DFT results

r²SCAN+U gives MnTcO3 in R32, #155 a density ρ of 5.93 g/cm^3.
r²SCAN+rVV10 gives KCd4Sb3 in R-3m, #166 a density ρ of 5.82 g/cm^3, an energy above the lowest-energy combination of other phases of -7 meV per atom and an E_coh per atom of 2.07 eV atom⁻¹.